DFT (r2SCAN) run on Ni5In2 [Cccm] finished: density of states N(E) averaged over approximately EF ± 0.4 eV = 0.941 states/eV per atom
rVV10 run on NbMo3S8 [Imm2, no. 44] finished: density of states N(E) averaged over approximately EF ± 0.4 eV = 0.307 states/eV per atom